Calculated properties

Ag1 Au1 Ga1 Mg1 in #216; r2SCAN meta-GGA; bare Drude plasma energy 7.54 eV; lowest bulk plasmon energy 11.65 eV; plasmonic figure of merit −ε′/ε″ at 633 nm 0.09; solar absorptance of an opaque sample 29 %; luminous transmittance T_lum for a 10 nm thin film 15 %; mean ε2 over 800–2500 nm (interband only, no Drude term) 19